| Compound | Space group | Theory | Mean atomic volume [Å^3/atom] |
|---|---|---|---|
| Nb₈MoW | P-1 | PET-OMat-S (machine-learned potential) | 17.8 |